Computed values

We ran r2SCAN meta-GGA on Mg2ZnIn2Se6 (P1) and found that its K$_0$ is 36 GPa. When rocksalt indium mononitride is calculated with DFT (PBEsol), the K$_0$ is 179 GPa. Measurements on it find a bulk modulus of 170 GPa (rocksalt). We ran HSE06 hybrid DFT on Ca1 Li1 Sn1 (I4/mmm) and found that its K$_0$ is 34 GPa. We ran r2SCAN meta-GGA on Ag1 Ti1 Zr2 (P4/mmm) and found that its K$_0$ is 106 GPa.